{"compound": "B₂NSb", "system": "freestanding sheet, under an in-plane biaxial strain of +2.25%", "method": "DFT-LDA", "remark": "without LO-TO splitting", "top zone-centre optical mode [cm-1]": 1114}
{"compound": "GaGe₂Ni₉", "space_group": "I4/mmm", "system": "I4/mmm-type order, 67% pairs of dissimilar atoms", "method": "GGA-PBEsol", "electronic DOS in a window of about ±0.4 eV centered on the Fermi energy [states/eV per atom]": 0.907, "degree of spin polarisation around E_F [%]": -4.12, "highest spin magnetic moment among all atomic sites [Bohr magnetons]": 0.043, "configurational energy (P4/mmm ordering taken as zero) [meV atom⁻¹]": -0.213}
{"compound": "Ni₃Pt₅", "space_group": "Cmmm", "system": "ferromagnetic configuration", "method": "BLYP", "total magnetic moment per atom [μB/atom]": 0.38}
{"compound": "CGaMnV", "space_group": "P6₃mc", "method": "r2SCAN+rVV10", "remark": "doubtful", "mean atomic volume [Å3/atom]": 11.7}
{"compound": "Bi₂Ge₂Se₅", "space_group": "Cm", "method": "GGA-PBEsol", "calculated minimum direct energy gap [eV]": 0.351}
{"compound": "CrGa₂MgRh₄", "space_group": "P4/mmm", "method": "HSE", "electronic DOS in a window of about ±0.4 eV centered on the Fermi energy [states/eV per atom]": 0.258, "highest spin magnetic moment among all atomic sites [Bohr magnetons]": 3.110}
{"compound": "Bi₂F₈Fe", "space_group": "C2/m", "method": "PET-OMat-S (machine-learned potential)", "mean atomic volume [Å3/atom]": 15.2}
{"compound": "BeMg2SeTe2", "space_group": "Imm2", "system": "+1.2% biaxial strain in the (010) plane", "method": "r²SCAN", "E_onset (α = 10 μm⁻¹) [eV]": 3.999, "reflectance at 589 nm [%]": 18.75, "real part of the complex refractive index at 589 nm": 2.528, "extinction coefficient κ (λ = 589 nm)": 0.000, "real part of the complex refractive index at 193 nm": 1.978, "extinction coefficient κ (λ = 193 nm)": 2.390}